{"compound": "TaSeTe", "space_group": "P3m1", "system": "2D slab, 1 layer", "method": "r²SCAN+D3(BJ)", "formation energy from the elements [eV atom⁻¹]": -0.5}
{"compound": "Hf2Te3Se5", "space_group": "Pm", "method": "PET-OMAD-S (machine-learned potential)", "formation energy from the elements [eV atom⁻¹]": -0.7}
{"compound": "SnPb4S4Te", "space_group": "R3m", "method": "rSCAN", "remark": "doubtful: it includes the strain energy of another functional's geometry", "formation energy from the elements [eV atom⁻¹]": -0.6}
{"compound": "Sr2Ni3RuGe4", "space_group": "C222", "method": "MACE-MPA-0 (machine-learned potential)", "formation energy from the elements [eV atom⁻¹]": -0.5}
{"compound": "CsIF", "space_group": "I4/mmm", "method": "SevenNet-l3i5+D3(BJ) (machine-learned potential)", "formation energy from the elements [eV atom⁻¹]": -2.0}
{"compound": "Ru2VNb", "space_group": "P4/mmm", "method": "PET-MAD-S 1.6 (machine-learned potential)", "formation energy from the elements [eV atom⁻¹]": -0.3}
{"compound": "AlIn4N3P2", "space_group": "R3m", "method": "PET-OMat-S (machine-learned potential)", "formation energy from the elements [eV atom⁻¹]": -0.1}
{"compound": "SnIrRuMg", "space_group": "F-43m", "method": "PET-OMat-S (machine-learned potential)", "formation energy from the elements [eV atom⁻¹]": -0.3}
{"compound": "Zn2AuPdSr2", "space_group": "Pmc21", "method": "r²SCAN+D3(BJ)", "formation energy from the elements [eV atom⁻¹]": -0.6}
{"compound": "Ga7As5Sb2", "space_group": "R3m", "method": "vdW-DF-cx", "remark": "doubtful: it includes the strain energy of another functional's geometry", "formation energy from the elements [eV atom⁻¹]": -0.2}
{"compound": "Y2Au2Sn", "space_group": "P42/mnm", "method": "DFT-PBEsol", "formation energy from the elements [eV atom⁻¹]": -0.9}
{"compound": "AlPd2Ni4Ti5", "space_group": "Imm2", "method": "DFT-r2SCAN", "formation energy from the elements [eV atom⁻¹]": -0.5}
{"compound": "Sc3Sn5", "space_group": "P-62m", "method": "MS2", "remark": "doubtful: it includes the strain energy of another functional's geometry", "formation energy from the elements [eV atom⁻¹]": -0.5}
{"compound": "BaSrCu6O8", "space_group": "Immm", "method": "r²SCAN+D4", "remark": "doubtful: it includes the strain energy of another functional's geometry", "formation energy from the elements [eV atom⁻¹]": -1.3}
{"compound": "ordered BiI2.5Br0.5", "space_group": "P1", "method": "PBEsol+D3", "remark": "doubtful: it includes the strain energy of another functional's geometry", "formation energy from the elements [eV atom⁻¹]": -0.8}
{"compound": "In2Ni6N", "space_group": "Fm-3m", "method": "DFT-r2SCAN", "formation energy from the elements [eV atom⁻¹]": -0.1}